{"compound": "CaCdS2O8", "space_group": "Amm2", "method": "PBEsol", "a [angstrom]": 6.929, "cell parameter along the b axis [angstrom]": 6.901, "unit cell dimension c [angstrom]": 6.214, "density [g/cm^3]": 3.851, "mean nearest-neighbour distance [angstrom]": 1.621}
{"compound": "CrB", "space_group": "Pnma", "method": "LDA", "formation energy from the elements [eV per atom]": -0.6, "lab value": "CrB (Cmcm): formation enthalpy -75.31 kJ/mol, or -0.3903 eV/atom (298 K)"}
{"compound": "rhombohedral MoCo", "space_group": "#166", "method": "WC", "total magnetic moment per atom [μB per atom]": 0.0}
{"compound": "anatase hafnium(IV) oxide", "method": "optB88-vdW", "relative energy vs. the Pca21 polymorph [meV atom⁻¹]": 44.26}
{"compound": "rhombohedral Hg4ZnS5", "space_group": "#160", "system": "-2.4% biaxial strain in the (10-10) plane, other dimensions held", "method": "PBE", "energy relative to the unstrained structure [meV atom⁻¹]": 11.83, "mean biaxial stress (tension positive) [GPa]": -3.254}
{"compound": "trigonal Sn3GeO8", "space_group": "#156", "method": "PBE", "formation energy from the elements [eV per atom]": -1.3}
{"compound": "RbAlO2", "space_group": "Fd-3m", "method": "PBEsol", "Voigt–Reuss–Hill shear modulus [GPa]": 41.48, "E_VRH [GPa]": 108.8, "second-order elastic constant C11 [GPa]": 118.8, "second-order elastic constant C12 [GPa]": 84.79, "second-order elastic constant C44 [GPa]": 74.19}
{"compound": "zinc-blende hafnium(IV) carbide", "system": "-1.5% uniaxial strain along [001]", "method": "PBEsol", "average volume per atom [Å³/atom]": 16}
{"compound": "MnZnO2", "space_group": "I41/amd", "method": "AM05", "total magnetic moment per atom [μB per atom]": 1.2}
{"compound": "cubic CaTe2", "space_group": "#205", "method": "PBEsol0", "calculated minimum direct band gap [eV]": 3.264}
{"compound": "SrZrFe4", "space_group": "F-43m", "system": "at 4 GPa", "method": "PBE", "remark": "doubtful", "density of states at the Fermi level [states/eV per atom]": 1.370, "spin polarization near the Fermi level [%]": -54.68}
{"compound": "tetragonal InGa2AlAs4", "space_group": "#115", "method": "r2SCAN", "calculated Eg [eV]": 0.9}
{"compound": "Cd3BeSe3Te", "space_group": "P3m1", "method": "PET-OMAD-S (machine-learned potential)", "bulk modulus B0 [GPa]": 52}
{"compound": "inverse perovskite Ti3InC", "method": "rSCAN", "density of states N(E) averaged over approximately EF ± 0.2 eV [states/eV per atom]": 0.640}
{"compound": "double perovskite Ba2LiOsO6", "system": "+1.5% biaxial strain in the (111) plane, other dimensions held", "method": "PBEsol", "density of states N(E) averaged over approximately EF ± 0.2 eV [states/eV per atom]": 0.513}
{"compound": "rhombohedral AlGaCO", "space_group": "#160", "method": "MACE-MPA-0 (machine-learned potential)", "remark": "without LO-TO splitting", "maximum zone-center phonon frequency (no LO-TO splitting) [cm^-1]": 659}